According to r2SCAN+rVV10, I4/mmm Li2CN2(101) on P3221 SiO2(01-11) has a work of separation of 1.28 J m-2, a shortest film–substrate distance of 1.71 Å and an interface dipole of -1.63 eV.
At the r2SCAN+rVV10 level, cubic LaB6(111) with a B20 PdGa(111) overlayer shows a shortest film–substrate distance of 2.09 Å.
At the r2SCAN+rVV10 with HSE06 band edges level, Fm-3m Co(110) on Pm-3m SrZrO3(100), fit 3 (remark: this method failed a lab check: a barrier's change between two metals on one substrate) shows an electron barrier height of 1.82 eV and a hole barrier height of 3.03 eV.
At the r2SCAN+rVV10 level, CuZn(110) on HfO2(100) (polar orthorhombic hafnia structure) shows an interlayer distance at the interface of 1.84 Å.
At the r2SCAN+rVV10 level, Fm-3m NdS(100) on Im-3m Ta(100) shows a work of separation of 1.83 J m-2, a shortest film–substrate distance of 2.47 Å and a ΔΦ (film relative to the substrate) of -1.63 eV.
According to HSE06 + SOC, the GaN/InGaN (12.5% In) heterojunction on a (0001) Al0.1875Ga0.8125N substrate (remark: this method failed a lab check: barrier for holes) has a band offset VBM(first layer) − VBM(second layer) of -0.164 eV.
According to r2SCAN+rVV10 with HSE06 band edges, the cubic Ge(110)/orthorhombic antiperovskite Sr3SiO(001) interface, coincidence cell 2 has a band offset VBM(film) − VBM(substrate) of -0.0410 eV and a band offset CBM(film) − CBM(substrate) of -0.0533 eV.
At the r2SCAN+rVV10 with HSE06 band edges level, InOCl on ZrSe2 shows a band offset CBM(top layer) − CBM(bottom layer) of 0.483 eV.